Computed values

formula	symmetry	method	computed E_gap [eV]
CuAu-ordered AlInAs2	P-4m2	HSE03	1.08